Computed values

According to HSE, HfNbCu2Si4 [P4mm] has a volume per atom of 14.5 Å³/atom. At the PET-OMAD-S (machine-learned potential) level, ordered Zn0.25Hg0.75S [Amm2, no. 38] shows a volume per atom of 24.9 Å³/atom. According to HISS, GaGe2Sb [I-42d, no. 122] has a volume per atom of 25.6 Å³/atom. According to r²SCAN, CaCuGa2Si [Imm2, no. 44] has a volume per atom of 17.6 Å³/atom.